Task: estimate the PBE+U result for Fe₃B₂O₆ in Pnnm.
Answer: energy of formation -2.15 eV/atom

Task: estimate the DFT (PBEsol) result for TiGe₃O₈ in Immm (remark: doubtful: it includes the strain energy of another functional's geometry).
Answer: energy of formation -2.06 eV/atom

Task: estimate the DFT (r2SCAN) result for HfZrN2 in R3m.
Answer: energy of formation -1.69 eV/atom

Q: What does DFT (PBEsol) give for Li2TaOsO6 in R3 (remark: doubtful: it includes the strain energy of another functional's geometry)?
A: The energy of formation is -2.09 eV/atom.

Task: estimate the WC result for InGaAsSb in Pmm2 (remark: doubtful: it includes the strain energy of another functional's geometry).
Answer: energy of formation -0.13 eV/atom

Task: estimate the DFT (LDA) result for PdPtS₄ in P2₁/c (remark: doubtful: it includes the strain energy of another functional's geometry).
Answer: energy of formation -0.42 eV/atom

Task: estimate the PET-MAD-S 1.6 (machine-learned potential) result for ZrHf3C4 in R-3m.
Answer: energy of formation -1.11 eV/atom

Q: What does SCAN give for Ga₂SbAs₃ in Imm2 (remark: doubtful: it includes the strain energy of another functional's geometry)?
A: The energy of formation is -0.04 eV/atom.

Task: estimate the PET-MAD-S 1.6+D3(BJ) (machine-learned potential) result for SnSSe in P3m1.
Answer: energy of formation -0.51 eV/atom

Task: estimate the PET-OMAD-S (machine-learned potential) result for GaP in R3̄m.
Answer: energy of formation -0.28 eV/atom
When GaP (cubic, F-43m) is measured, the formation enthalpy is -0.5312 eV/atom (298 K).

Task: estimate the SevenNet-l3i5 (machine-learned potential) result for Al₅In₂P₇ in I4̄m2.
Answer: energy of formation -0.52 eV/atom

Q: What does rSCAN give for AlScO₃ in Cm (remark: doubtful: it includes the strain energy of another functional's geometry)?
A: The energy of formation is -3.50 eV/atom.

Q: What does PET-OMAD-S+D3(BJ) (machine-learned potential) give for GaIn₃Te₂Se₂ in P3m1?
A: The energy of formation is -0.32 eV/atom.

Q: What does DFT (r2SCAN) give for SbB₃N₄ in P6̄m2 (remark: doubtful: it includes the strain energy of another functional's geometry)?
A: The energy of formation is 1.10 eV/atom.

Q: What does PBE+U give for VCoMg₂O₆ in P2₁/m?
A: The energy of formation is -2.31 eV/atom.

Task: estimate the DFT (PBE) result for AlInO₃ in Cm.
Answer: energy of formation -2.16 eV/atom